{"compound": "platinum indium antimonide (Pt3InSb)", "space_group": "P-6m2", "method": "MACE-MPA-0 (machine-learned potential)", "remark": "doubtful: the cell is unstable against strain in DFT", "C11 [GPa]": 147.5, "C12 [GPa]": 181.5, "C13 [GPa]": 98.46, "C33 [GPa]": 234.7, "C44 [GPa]": 25.43}